Relaxed structures from a DFT study of an N dangling bond (backed by two Si) near the interface of nitrided SiO2 on Si(001)

They can include metastable forms and reference structures, such as a clean host or a free molecule. Learned potentials proposed many of the starting structures, and made any amorphous part.

A reaction's end (H5N9O79Si169, charge +1, net moment 1 μB), relaxed in r2SCAN:
262
Lattice="12.1738 0 0 0 12.1738 0 0.1774 0.0424 29.7856" pbc="T T T"
O 0.767 5.764 0.123
O 4.839 9.854 0.203
Si 1.565 0.251 0.318
O 7.185 2.655 0.336
Si 10.643 11.689 0.325
Si 8.756 3.053 0.503
Si 4.044 5.37 0.545
O 1.295 3.408 0.641
Si 10.785 7.878 0.587
Si 5.781 1.929 0.662
Si 8.513 6.972 0.709
Si 3.378 9.266 0.731
Si 6.327 10.355 0.666
Si 0.091 6.333 1.545
Si 9.781 1.262 1.711
Si 1.407 2.186 1.72
Si 10.952 9.868 1.821
Si 4.855 3.666 1.923
Si 8.625 4.949 1.885
Si 3.757 7.276 1.874
Si 7.382 8.626 1.889
Si 6.125 0.062 2.015
Si 2.395 10.941 1.963
Si 11.637 1.831 3.078
Si 10.569 5.438 3.081
Si 1.841 6.748 3.123
Si 8.048 0.624 3.221
Si 3.07 2.957 3.241
Si 6.748 4.325 3.195
Si 5.561 7.928 3.224
Si 9.177 9.286 3.249
Si 0.592 10.301 3.258
Si 4.238 11.639 3.282
Si 9.86 7.318 4.449
Si 0.031 0.031 4.535
Si 7.381 2.48 4.542
Si 11.063 3.643 4.514
Si 2.428 4.874 4.487
Si 6.157 6.112 4.595
Si 1.257 8.498 4.592
Si 4.902 9.762 4.566
Si 3.702 1.244 4.685
Si 8.582 11.028 4.667
Si 5.576 1.858 5.948
Si 9.217 3.079 5.887
Si 0.662 4.273 5.912
Si 4.274 5.489 5.87
Si 8.029 6.722 5.87
Si 11.603 7.918 5.921
Si 3.09 9.133 5.926
Si 6.724 10.383 5.939
Si 1.839 0.618 5.951
Si 10.432 11.611 5.966
Si 6.141 0.024 7.312
Si 9.806 1.269 7.293
Si 1.265 2.467 7.297
Si 4.918 3.692 7.275
Si 8.604 4.906 7.265
Si 0.047 6.098 7.282
Si 3.696 7.299 7.278
Si 7.377 8.534 7.258
Si 11.022 9.751 7.294
Si 2.474 10.956 7.289
Si 7.985 0.629 8.64
Si 3.097 3.073 8.646
Si 6.755 4.312 8.62
Si 1.872 6.707 8.648
Si 5.539 7.914 8.617
Si 9.184 9.15 8.64
Si 4.301 11.58 8.643
Si 11.622 1.868 8.659
Si 10.409 5.516 8.651
Si 0.672 10.337 8.661
Si 3.686 1.233 9.99
Si 7.367 2.468 9.966
Si 11.031 3.704 10.009
Si 2.508 4.903 10.027
Si 6.153 6.122 10.02
Si 9.788 7.335 10.024
Si 1.263 8.514 10.038
Si 4.903 9.735 9.989
Si 8.578 10.97 10.002
Si 0.063 12.187 9.984
Si 5.53 1.855 11.299
Si 9.193 3.096 11.323
Si 6.731 10.346 11.332
Si 10.423 11.57 11.337
Si 1.873 0.607 11.365
Si 0.684 4.29 11.383
Si 4.329 5.545 11.404
Si 7.972 6.722 11.4
Si 11.601 7.934 11.408
Si 3.086 9.128 11.394
Si 9.839 1.261 12.623
Si 6.082 12.185 12.635
Si 1.31 2.445 12.715
Si 4.987 3.678 12.678
Si 8.587 4.875 12.745
Si 7.341 8.556 12.746
Si 2.424 10.943 12.75
Si 12.218 6.096 12.756
Si 3.713 7.361 12.827
Si 10.998 9.779 12.764
Si 7.96 0.663 13.853
Si 11.649 1.819 14.044
Si 3.191 3.057 14.018
Si 4.269 11.561 14.041
Si 6.772 4.253 14.113
Si 10.416 5.422 14.128
Si 1.829 6.739 14.148
Si 9.157 9.186 14.103
Si 5.566 7.983 14.201
Si 0.612 10.359 14.197
Si 8.528 11.136 15.308
Si 3.757 1.231 15.384
Si 7.411 2.362 15.359
Si 2.526 4.844 15.361
Si 9.789 7.293 15.377
Si 12.186 0.054 15.533
Si 11.042 3.572 15.49
Si 6.166 6.052 15.494
Si 1.179 8.527 15.6
Si 4.961 9.89 15.556
Si 5.756 1.29 16.628
Si 1.865 0.92 16.743
Si 9.366 2.416 16.677
Si 0.884 3.874 16.71
Si 4.17 5.824 16.731
Si 7.929 6.978 16.732
Si 6.618 11.231 16.703
Si 10.114 12.179 16.702
Si 3.186 8.898 16.814
Si 11.377 8.076 16.891
H 10.792 9.445 16.933
O 3.71 7.363 17.02
O 7.245 8.492 17.016
O 1.391 2.41 17.278
H 5.581 1.859 17.99
O 0.732 4.903 17.959
O 2.33 12.154 18.006
O 9.015 3.222 18.104
O 4.227 5.168 18.224
N 9.961 11.343 18.247
O 0.414 10.479 18.387
N 7.185 10.806 18.358
Si 7.039 9.102 18.525
N 3.008 9.492 18.454
Si 1.953 10.801 18.827
Si 8.409 6.688 19.029
O 5.565 8.731 19.035
Si 8.473 11.669 19.105
Si 11.19 7.469 19.249
Si 11.198 10.58 19.218
O 8.193 1.098 19.283
O 8.136 8.283 19.414
Si 8.378 2.701 19.509
Si 0.841 5.226 19.542
O 7.139 5.844 19.545
Si 4.069 8.742 19.623
Si 3.806 5.592 19.742
N 9.949 6.207 19.672
O 0.429 6.794 19.729
O 6.902 3.291 19.881
O 3.705 7.196 19.949
O 2.339 4.978 20.083
N 10.963 9.019 20.057
O 11.88 4.338 20.278
O 1.967 11.044 20.422
O 11.338 11.703 20.398
Si 6.543 4.732 20.548
O 8.759 11.153 20.619
Si 10.366 4.795 20.698
O 4.944 4.926 20.683
N 9.392 3.301 20.792
O 4.04 9.625 20.986
Si 10.087 11.675 21.434
Si 2.907 10.578 21.654
Si 10.723 9.009 21.797
O 7.332 4.996 21.94
O 9.83 0.901 22.095
O 10.497 5.344 22.237
O 9.41 8.185 22.25
Si 9.306 2.404 22.308
O 3.459 11.934 22.332
O 10.48 10.492 22.436
O 12.024 8.457 22.594
O 2.146 9.707 22.768
O 7.836 2.241 23.009
O 5.835 0.513 23.069
O 10.372 3.017 23.338
Si 7.038 5.637 23.395
Si 10.99 4.492 23.532
O 5.442 5.496 23.495
O 7.406 7.21 23.545
Si 4.304 0.341 23.564
O 0.425 4.426 23.607
Si 0.935 9.088 23.619
Si 8.721 8.154 23.728
Si 6.985 1.232 23.969
O 2.889 5.228 24.038
O 3.848 1.796 24.148
O 8.373 9.636 24.317
O 7.917 0.065 24.535
O 7.798 4.778 24.534
O 1.436 7.887 24.579
O 0.358 10.238 24.589
Si 1.556 4.625 24.731
Si 4.365 5.411 24.664
H 9.636 7.512 24.665
O 4.174 11.455 24.794
O 10.378 5.053 24.911
Si 8.72 10.995 25.146
O 10.278 11.437 25.08
O 6.187 1.964 25.21
Si 4.64 2.451 25.438
O 4.644 4.072 25.538
O 4.512 6.778 25.522
O 1.857 3.274 25.563
Si 8.984 4.625 25.637
Si 11.653 10.923 25.741
O 1.061 5.64 25.869
Si 0.889 7.218 25.947
O 5.361 9.384 25.89
Si 4.36 10.642 26.149
O 9.061 3.135 26.229
O 11.501 7.491 26.213
Si 5.265 7.853 26.467
O 0.347 12.076 26.464
O 2.975 10.009 26.717
O 8.342 10.78 26.709
O 8.724 5.655 26.84
O 6.744 7.368 26.81
N 3.771 1.988 26.885
O 11.241 9.927 26.947
Si 2.294 2.901 27.076
O 1.707 7.763 27.22
O 9.215 8.206 27.273
Si 10.81 8.432 27.324
O 4.906 11.673 27.334
O 10.816 1.563 27.456
Si 8.159 7.002 27.477
Si 9.327 2.239 27.577
Si 12.216 0.866 27.735
Si 2.86 8.733 27.726
O 1.184 1.993 27.782
O 4.304 7.976 27.775
N 8.204 1.093 27.914
O 2.369 4.221 28.046
Si 4.188 0.817 28.058
Si 8.457 11.687 28.057
H 6.263 11.079 28.293
O 9.525 3.348 28.804
O 11.363 8.098 28.797
O 2.907 0.315 28.928
O 7.06 10.892 28.867
O 9.685 11.181 29.039
O 5.244 1.455 29.088
O 7.94 6.779 29.055
H 5.147 5.617 29.186
O 2.545 9.181 29.237
N 12.323 0.073 29.315
Si 2.105 4.687 29.591
